Simulation summary

a 5-atom Ir cluster on α-cristobalite SiO2(101) with 4.9 NH2 per nm², unreacted with the surface by r2SCAN+rVV10 (remark: this method missed its lab check; may include a change of the surface itself; rests on an intact structure that is metastable against reacting with the surface; the surface is metastable, as it has a lower form) → energy of the heaped or upright form less the flat-lying form -0.49 eV
Pt_2 on TiN(111) whose next N layer is fully replaced by O, non-reacted adsorption configuration by r2SCAN+rVV10 (remark: this method missed its lab check; rests on an intact structure that is metastable against reacting with the surface; the heaped form may be barely stable, or a saddle; an idealized termination) → energy of the heaped or upright form less the flat-lying form 0.08 eV
a 3-atom Bi cluster on bare α-Al2O3(0001), unreacted with the surface by rev-vdW-DF2 (remark: the same calculation in r2SCAN+rVV10 missed its lab check; the flat form isn't level) → energy of the heaped or upright form less the flat-lying form 0.85 eV
6-atom Cu cluster on the Pt(111) surface, non-reacted adsorption configuration by PBEsol (remark: the same calculation in r2SCAN+rVV10 missed its lab check) → energy of the heaped or upright form less the flat-lying form 0.82 eV